Simulation summary

Crystal & Case & Functional & Remark & Fe self-force constant along the softest principal axis [eV/Å²] & Middle eigenvalue of the on-site force-constant matrix of Fe [eV/Å²] & Fe self-force constant along the stiffest principal axis [eV/Å²] \\
\hline
AlN & Fe replacing Al (Fe$_\text{Al}$), net charge: +2, number of unpaired electrons: 3 & r²SCAN & rough, as its electronic state depends on the k-points; the force constants are rough & 21.1 & 25.9 & 27.1 \\